Simulation summary

## TS for W-O bond breaking by H2O in the WO2(OH)-OWO2OH cluster model of WO3, in water, no further explicit waters, etchant at 1 mol/L, hydrolysis; at this point: W-O breaks
B3LYP-D4/C-PCM results
W(central)–O(leaving) bond length: 2.792 Å
absolute value of the imaginary frequency: 50 cm-1